DFT-r2SCAN run on NbMoO5 [Amm2, No. 38], under 2 GPa pressure finished: net magnetization = 0.1 μB/atom
DFT-r2SCAN run on RbCuInF6 [P-31m, No. 162] finished: net magnetization = 0.1 μB/atom
OFR2 run on TiGaF6 [R-3] finished: net magnetization = 0.1 μB/atom
DFT-r2SCAN run on Nb2MnIr3 [Cmmm], spins parallel finished: net magnetization = 0.3 μB/atom
DFT (LDA) run on HfFe4Zr [F-43m, No. 216], +2% [001] uniaxial strain, lateral dimensions fixed finished: net magnetization = 0.8 μB/atom
DFT-r2SCAN run on Ta2WMoCo8 [P3m1, No. 156] finished: net magnetization = 1.2 μB/atom
DFT-PBEsol run on FeCo3Zn4 [P4/mmm, No. 123], +3% (001) biaxial strain finished: net magnetization = 0.6 μB/atom
DFT (LDA) run on Zn2Fe3Ge [R-3m, No. 166], 120° spin structure finished: net magnetization = 0.0 μB/atom
r2SCAN+rVV10 run on KCo2S2 [I4/mmm] finished: net magnetization = 1.0 μB/atom
SOGGA run on RuNi5Cu2 [P-6m2, No. 187], under 2.5 GPa pressure finished: net magnetization = 0.4 μB/atom
SCAN+rVV10 run on MnFe3Co2Ni4 [Pmm2, No. 25] finished: net magnetization = 1.9 μB/atom
r2SCAN+SOC run on TaCo [P4/mmm, No. 123] (remark: not the ground state) finished: net magnetization = 0.9 μB/atom
LDA+U run on Cu2Co2TeO6 [C2/m, No. 12] finished: net magnetization = 0.5 μB/atom
B3LYP run on double perovskite Ba2LuRuO6 finished: net magnetization = 0.3 μB/atom
HISS run on Sr2UCu2S5 [C2/m] finished: net magnetization = 0.2 μB/atom
DFT-PBEsol run on CrPt6Ga [P4/mmm, No. 123] finished: net magnetization = 0.3 μB/atom